First-principles data

formula; case; functional; remark; result
bilayer of WSSe (Se-W-S from the bottom) on MoSSe (S-Mo-Se from the bottom) sliding from AbA BaB to AbA CbC stacking; registry given bottom first, anions in caps, strained to a shared lattice constant a; LDA; not checked against measurements; peak interlayer shear stress on sliding from AbA BaB stacking 914 MPa
a parallel bilayer of BN sliding from Ab Bc to Ab Ca stacking; at -4% biaxial strain, sites lettered from the bottom, anions in capitals; r²SCAN+rVV10; not checked against measurements; "peak shear stress between the layers 276 MPa; second-order 2D elastic constant C11 of a single sheet 390.6 N/m; second-order 2D elastic constant C12 of a single sheet 124.5 N/m"
parallel HfS₂-on-ZrS₂ heterobilayer sliding from the AbC AbC to the AbC BcA configuration; registry given bottom first, anions in caps, strained to a shared lattice constant a; LDA; not checked against measurements; peak interlayer shear stress (out of AbC AbC stacking) 602 MPa
antiparallel bilayer of CdI2-type ZnCl2 on H-MoTe2 sliding from AbA BaC to AbA CbA stacking; registry given bottom first, anions in caps, strained to a shared lattice constant a; r²SCAN+rVV10; "not checked against measurements; the shear stress is rough"; peak interlayer shear stress on sliding from AbA BaC stacking 296 MPa
antiparallel bilayer SnS₂ sliding from AbC AcB to AbC BaC stacking; ε_biaxial = +2%, registry given bottom first, anions in caps; r²SCAN+rVV10; not checked against measurements; "peak shear stress between the layers 369 MPa; second-order 2D elastic constant C11 of a single sheet 69.7 N/m; second-order 2D elastic constant C12 of a single sheet 16.1 N/m"
parallel bilayer of ZrS2 on H-MoTe2 sliding from AbA BcA to AbA CaB stacking; registry given bottom first, anions in caps, strained to a shared lattice constant a; r²SCAN+rVV10; "not checked against measurements; rough, as the gap is nearly or fully closed"; peak interlayer shear stress (out of AbA BcA stacking) 510 MPa
parallel bilayer of GaS on H-MoTe2 sliding from AbA BccB to AbA CaaC stacking; registry given bottom first, anions in caps, strained to a shared lattice constant a; LDA; not checked against measurements; peak interlayer shear stress (out of AbA BccB stacking) 551 MPa
a parallel bilayer of SnS2 on GaSe sliding from AbbA BcA to AbbA CaB stacking; sites lettered from the bottom, anions in capitals, strained to a common lattice; r²SCAN+rVV10; "not checked against measurements; the shear stress is rough"; peak interlayer shear stress (out of AbbA BcA stacking) 326 MPa